Simulation summary

## bare W(110) surface, reaction Ru(EtCp)2 → C14H17Ru* + H* (by C-H scission; Ru(EtCp)2 = bis(ethylcyclopentadienyl)ruthenium) at a full inhibitor layer of butanethiol (bound by BuSH → C4H9S* + ½ H2; 6.1 per nm²), 1.48 nm² slab cell, gas phase at 10 Pa
transition-state theory on optB88-vdW//r²SCAN+rVV10 results
remark: not checked against measurements; from a constrained structure, not a true saddle; the final products' energy is unknown; with estimated vibrations
log10(net TOF / s⁻¹) at 150 °C, without competing reactions: -65.2
log10(net TOF / s⁻¹) at 250 °C, without competing reactions: -53.1
log10(net TOF / s⁻¹) at 350 °C, without competing reactions: -44.8

## clean TiN (100) facet, Si2Cl6 adsorbed on a full inhibitor layer of aniline (bound by aniline → C6H6N* + ½ H2; 4.5 per nm²), 1.78 nm² slab cell, gas phase at 10 Pa
transition-state theory on optB88-vdW//r²SCAN+rVV10 results
remark: not checked against measurements; its electronic state is in doubt; with estimated vibrations
log10 θ_mol,eq (fractional, non-reactive) at 400 °C: -9.8

## bare Ru(0001) surface, tris(acetylacetonato)ruthenium adsorbed on a full inhibitor layer of bis(dimethylamino)dimethylsilane (bound by SiMe2(NMe2)2 → SiC6H17N2* + ½ H2; 1.9 per nm²), less one molecule per cell,, simulation cell cross-section 1.57 nm²
transition-state theory on rev-vdW-DF2//r²SCAN+rVV10 results
remark: not checked against measurements; it binds more strongly between the inhibitors; rates may be too high at low temperature; with estimated vibrations
activation energy of non-dissociative desorption at 250 °C (Arrhenius): 1.07 eV
log10[k_des,mol (s⁻¹)] at 150 °C: 6.8
log10[k_des,mol (s⁻¹)] at 250 °C: 9.2
log10[k_des,mol (s⁻¹)] at 350 °C: 10.9

## Si(100)-(2×1), with one OH and one H on each dimer, and every OH on the same side of the row, bis(cyclopentadienyl)ruthenium adsorbed, 1.18 nm² cell
optB88-vdW//r²SCAN+rVV10 results
remark: not checked against measurements
energy of molecular adsorption, with negative values meaning bound: -0.94 eV

## β-Si3N4(0001) with 6.0 OH and 6.0 NH per nm², carrying the product of O-H* + RuCp2 → O-Ru(C5H5)* + CpH, H2 adsorbed, simulation cell cross-section 1.50 nm²
HSE06-D3(BJ)//r²SCAN+rVV10 results
remark: not checked against measurements; the slab has a lower form
energy of molecular adsorption, with negative values meaning bound: -0.64 eV

## amorphous SiO2 functionalized with 4.1 Si-CH3 groups per square nanometer, reaction Mo(PhEt)2 → Mo(PhEt)* + PhEt (Mo(PhEt)2 = bis(ethylbenzene)molybdenum), simulation cell cross-section 1.45 nm²
HSE06-D3(BJ)//r²SCAN+rVV10 results
remark: r2SCAN+rVV10 missed its lab check on barriers; a higher saddle may lie on the way; a lower path may exist; an unconfirmed saddle; may include the release of crowding strain; one patch of a glass that a learned potential made; the slab may have a lower form
ΔE‡ (from the adsorbed state): 1.87 eV
ΔE‡ relative to the separated reactants: 1.04 eV

## hydroxylated monoclinic ZrO2(-111), with 4.5 bridging OH per nm², carrying the product of O-H* + RuCpEt(CO)2 → O-RuEt(CO)2* + CpH, H2 adsorbed, 1.33 nm² slab cell, gas phase at 10 Pa
transition-state theory on r²SCAN+rVV10 results
remark: not checked against measurements; the reference surface relaxed to a lower form
log10 θ_mol,eq (fractional, non-reactive) at 250 °C: -7.4

## AlN(0001), with NH2 on three in four of the top Al atoms and NH3 on the rest, carrying the product of RuCpEt(CO)2 → Ru(C5H5)Et(CO)* + CO, reaction Ru(C5H5)Et(CO)* + H2 → RuHEt(CO)* + CpH, simulation cell cross-section 1.00 nm²
HSE06-D3(BJ)//r²SCAN+rVV10 results
remark: not checked against measurements; other bonds change too; the polar slab has an unscreened field; the precursor's own reaction is doubtful
E(adsorbed products) − E(separated reactants): 0.32 eV
energy required to desorb the gaseous product: 0.78 eV

## bare Cu(111) surface, bis(ethylbenzene)molybdenum adsorbed, simulation cell cross-section 1.48 nm²
optB88-vdW//r²SCAN+rVV10 results
remark: not checked against measurements; a structure isn't fully relaxed; crowded by its periodic images; the adsorbed molecule is an ion
energy of molecular adsorption, with negative values meaning bound: -1.58 eV

## amorphous HfO2 surface with an OH density of 6.7 nm⁻², reaction SiMe3(NEt2) → SiMe3* + NEt2* (with one of the surface's OH pulled off it and onto the Si, so that the unit has no bond to the surface; SiMe3(NEt2) = (diethylamino)trimethylsilane), simulation cell cross-section 1.19 nm²
ωB97M-V//r²SCAN+rVV10 results
remark: not checked against measurements; a product has no bond to the surface, and might desorb; one patch of a glass that a learned potential made
E(adsorbed products) − E(separated reactants): -0.56 eV

## (110) face of molybdenum with a half monolayer of atomic oxygen adsorbed in threefold hollow positions (2×1 periodicity), tricarbonyl(trimethylenemethane)ruthenium adsorbed on a full inhibitor layer of aniline (bound by aniline → C6H6N* + ½ H2; 3.9 per nm²), less one molecule per cell,, 1.82 nm² slab cell, gas phase at 10 Pa
transition-state theory on r²SCAN+rVV10 results
remark: not checked against measurements; with estimated vibrations
log10 θ_mol,eq (fractional, non-reactive) at 250 °C: -8.6

## amorphous Ta2O5 surface with an OH density of 4.7 nm⁻², reaction [C4H10O3P]* + Ru(tmm)(CO)3 → [C4H10O3P]Ru(tmm)(CO)2* + CO (Ru(tmm)(CO)3 = tricarbonyl(trimethylenemethane)ruthenium) at a full inhibitor layer of butylphosphonic acid (bound by BuPO3H2 + OH* → PC4H10O3* + H2O; 4.7 per nm²), less one molecule per cell,, simulation cell cross-section 1.27 nm²
HSE06-D3(BJ)//r²SCAN+rVV10 results
remark: not checked against measurements; one patch of a glass that a learned potential made; the reference layer relaxed to a lower form; the slab has a lower form
E(adsorbed products) − E(separated reactants): 1.39 eV

## amorphous MoO3 with 4.1 OH per nm² (a model of molybdenum's native oxide), carrying the product of Ru(PhEt)(Et-chd) → Ru(PhEt)* + Et-chd, reaction Ru(PhEt)* + H2 → RuH(PhEt)* + H* (with that H on an atom that held the fragment), 1.46 nm² cell
rev-vdW-DF2//r²SCAN+rVV10 results
remark: not checked against measurements; one patch of a glass that a learned potential made; the precursor's own reaction is doubtful
E(adsorbed products) − E(separated reactants): 0.08 eV

## wurtzite-type CoO(0001) surface with a bridging OH coverage of 5.7 nm⁻² (model of the native oxide of Co), reaction MoCl5 → MoCl4* + Cl* at a full inhibitor layer of butylphosphonic acid (bound by BuPO3H2 → PC4H10O3* + H*; 2.8 per nm²), 1.40 nm² slab cell, gas phase at 10 Pa
transition-state theory on rev-vdW-DF2//r²SCAN+rVV10 results
remark: not checked against measurements; from a constrained structure, not a true saddle; this method nearly closes the oxide's gap; with estimated vibrations
base-10 logarithm of the unimolecular rate constant from the adsorbed state in s⁻¹ at 400 °C: 4.2

## Cu2O(100) surface with 5.6 bridging OH per nm² (a model of copper's native oxide), on which O-H* + MoO2Br2 has given O-MoO2Br* + HBr, carrying that product, reaction MoO2Br* + H2 → MoHOBr(OH)*, simulation cell cross-section 1.43 nm²
rev-vdW-DF2//r²SCAN+rVV10 results
remark: not checked against measurements; the path was followed in a higher electronic state
E(adsorbed products) − E(separated reactants): 0.49 eV

## H-passivated 4H-SiC(0001) with one H atom per top-layer Si, MoCl5 adsorbed, simulation cell cross-section 0.98 nm²
r²SCAN+rVV10 results
remark: on the hexagonally stacked one of this polytype's two terraces
dipole moment change per cell upon adsorption (positive end outward = positive): 0.07 e Å
ΔE_ZPE of adsorption: 0.01 eV
ΔS_ads (harmonic, 250 °C, 1 bar): -165 J/(mol K)

## Si0.5Ge0.5(100) with Si–Ge dimers each carrying OH on the Si and H on the Ge, the OH alternating sides along the row, MoCl5 adsorbed, simulation cell cross-section 1.22 nm²
transition-state theory on rev-vdW-DF2//r²SCAN+rVV10 results
remark: not checked against measurements; one random arrangement of the alloy
activation energy of non-dissociative desorption at 250 °C (Arrhenius): 1.36 eV
log10[k_des,mol (s⁻¹)] at 150 °C: 1.2
log10[k_des,mol (s⁻¹)] at 250 °C: 4.3
log10[k_des,mol (s⁻¹)] at 350 °C: 6.4
log10[k_des,mol (s⁻¹)] at 450 °C: 7.8